formula	system	theory	remark	result
H-substituted SnO₂ (P42/mnm, O-site dopant fraction x = 3.12%, N_H = 1.7×10²¹ cm⁻³)	periodic array of neutral dopants, at the undoped r2SCAN lattice, site symmetry mm2	DFT (r2SCAN)	not checked against measurements	mean bond distance between the hydrogen atom and its first neighbours 2.133 angstrom; shortest distance from H to an atom in its first coordination shell 2.086 angstrom; longest first-neighbour distance around the hydrogen atom 2.157 angstrom; displacement Δr of H relative to the host lattice site 0.02 angstrom; mean bond distance between the atom to be replaced and its first neighbours in the perfect host crystal 2.064 angstrom
ZnO (P63mc) with H on 6.25% of the O sites (2.6×10²¹ cm⁻³)	periodic array of neutral dopants, at the undoped r2SCAN lattice, site symmetry 3m	DFT (r2SCAN)	not checked against measurements; another form is close in energy, and other methods may prefer it	mean bond distance between the hydrogen atom and its first neighbours 2.014 angstrom; shortest distance from H to an atom in its first coordination shell 2.007 angstrom; longest first-neighbour distance around the hydrogen atom 2.037 angstrom; displacement Δr of H relative to the host lattice site 0.00 angstrom; mean bond distance between the atom to be replaced and its first neighbours in the perfect host crystal 1.973 angstrom; mean lattice strain Δa/a on cell relaxation 0.175 %